{"formula": "Sn5PbTe6", "sg": "P-31m", "xc": "PET-OMat-S (machine-learned potential)", "V/N [Å^3/atom]": 33.9}
{"formula": "monoclinic IrPt5", "sg": "C2/m", "xc": "DFT (LDA)", "V/N [Å^3/atom]": 14.6}